crystal, symmetry, system, theory, remark, γ_surf [J m-2]
SrAlH5, Pbcm, (010) facet, r²SCAN, -, 0.40
KAg4F5, I4/m, (100) facet, r²SCAN+rVV10, -, 0.51
B-Ta2O5, -, (010) facet, r²SCAN, -, 1.17
ScPt2B, P6222, (10-11) surface, r²SCAN, -, 1.91
C12N2Br2F8, P21/c, (011) facet, r²SCAN+D4, -, 0.14
Zn3MnS4, P-4m2, (100) surface, r²SCAN, -, 0.57
Na6Ca3U2O12, C2, (010) facet, r²SCAN, may be polar, 0.90
MAB phase Mn2AlB2, Cmmm, (061) surface, r²SCAN, -, 1.95